Simulation summary

C15 LaPt2(1 1 0) slab (Fd-3m), terminated by half a layer of LaPt over Pt by r2SCAN => tensile surface stress averaged over directions 1.8 N/m
Chevrel-phase TlMo6S8(10-11) slab, terminated by half a layer of Tl over S by r2SCAN => tensile surface stress averaged over directions 0.3 N/m